- Pd4AuIn (C2/m): vdW-DF-C09 density of states within about 0.2 eV of the Fermi level 0.448 states/eV per atom
- CsSnSe3 (P-1), (100)-oriented surface, d_slab = 5.9 Å: DFT-r2SCAN electron affinity 3.1 eV
- InGa3 (I4/mmm), (100)-oriented surface, d_slab = 6.1 Å: DFT-HSE06 computed band gap 0.0 eV
- Ru5Ni3 (P-6m2): SevenNet-0 (machine-learned potential) (remark: without LO-TO splitting) highest zone-center phonon frequency 284 cm-1
- WSi5C6 (Pmm2), Va_W⁰ center, 48-atom host supercell, chemical potentials taken from the elemental phases: DFT-PBEsol formation energy 2.2 eV
- YFe2GeP (I4mm), (100)-oriented surface, d_slab = 7.7 Å: DFT-PBEsol density of states within about 0.2 eV of the Fermi level 0.860 states/eV per atom, spin polarisation near the Fermi level -33.41 %, largest spin moment on one atom 1.637 μB
- CaYPd4Al2 (P-6m2), (11-20)-oriented surface, d_slab = 10.8 Å: mBEEF (remark: doubtful: it includes the strain energy of another functional's geometry) surface energy 1.2 J/m2
- Sn3Ge3S2Te4 (Cm): DFT-r2SCAN (remark: doubtful: it includes the strain energy of another functional's geometry) formation energy -0.1 eV/atom
- CdMgHg2S3Se (Pm): PET-OMat-S+D3(BJ) (machine-learned potential) volume 26 Å³/atom
- Na2AcSbTe4 (P2/m), P_Te center (next to 2 Ac, 3 Na and 1 Sb), sublattice concentration 1/16: PET-OMat-S (machine-learned potential) substitution energy 1.3 eV
- Au4Cu5Zn, (100) film, about 13 Å thick (on the ordered crystal's own axes), with Ag for the outermost Au: DFT-HSE06 work function 4.2 eV
- WFe4Zn (F-43m), Co_Fe center, sublattice concentration 1/16: vdW-DF density of states within about 0.4 eV of the Fermi level 0.912 states/eV per atom, spin polarisation near the Fermi level -10.22 %, net spin moment of the cell 24.77 μB, largest spin moment on one atom 1.829 μB
- Au10Zn2Bi (P-1), neutral Zn vacancy, 26-atom cell, from the pure elements: DFT-HSE06 (remark: doubtful: it includes the strain energy of another functional's geometry) formation energy 0.9 eV
- Ge2Sb4S3Te5 (Cm), Se_S center (site 1 of 3), sublattice concentration 1/9: DFT-r2SCAN (remark: doubtful: it includes the strain energy of another functional's geometry) substitution energy 0.0 eV
- MoPd5 (Cmmm), Pd_Mo⁰ center, Mo-rich limit, 36-atom supercell: PET-OMat-S (machine-learned potential) formation energy 0.0 eV
- In2Ga2PSb3 (P3m1), (11-20)-oriented surface, d_slab = 8.7 Å: EV93 electron affinity 3.3 eV
- Sr2AlGeAs (P2_1/m): DFT-r2SCAN mean electron effective mass 0.41 m_e
- PdGeTe (P2_13): r²SCAN+SOC density of states within about 0.4 eV of the Fermi level 0.298 states/eV per atom
- A15 Mo3Si, Bi_Mo center, sublattice concentration 1/24: HSE12s density of states within about 0.4 eV of the Fermi level 0.427 states/eV per atom
- CdHg3ZnSe5 (Imm2): r²SCAN+D4 (remark: doubtful: it includes the strain energy of another functional's geometry) formation energy -0.4 eV/atom
- Pt2PdNi6 (P4_2/mnm), (100)-oriented surface, d_slab = 3.8 Å: DFT-PBEsol mean distance to the nearest neighbour 2.392 Å, distance between the film's outermost nuclei 2.554 Å, shortest distance between two atoms 2.237 Å
- Ru5Pt3 (Cmm2), Pt_Ru⁰ center (next to 6 Pt and 6 Ru), periodic cell with 32 atoms: TM density of states within about 0.4 eV of the Fermi level 1.253 states/eV per atom
- marcasite FeS2 (Pnnm), Fe_i⁰ center, Fe-rich limit, 24-atom supercell: DFT-r2SCAN formation energy 3.0 eV
- Na2TiTeO6 (R3), Va_Te⁰ center, periodic cell with 40 atoms: PBEsol+SOC net spin moment of the cell 6 μB, largest spin moment on one atom 0.789 μB, largest orbital moment on one atom, in size 0.006 μB